DFT results

With PET-OMat-S (machine-learned potential), we obtain for Fe2Ni5Pd5 [Pmmm] (1 + 1 superlattice) a mean atomic volume of 13.0 Å^3/atom.
Calculations on LiBaCaCuO4 [Pmmm] (1 + 1 superlattice) with DFT (r2SCAN) yield a mean atomic volume of 13.3 Å^3/atom.
With MACE-MPA-0 (machine-learned potential), we obtain for HfZrTeSe [Pm] (1 + 1 superlattice) a mean atomic volume of 22.4 Å^3/atom.
With DFT-PBEsol, we obtain for InSn [No. 187] (1/1 SL) a mean atomic volume of 26.0 Å^3/atom.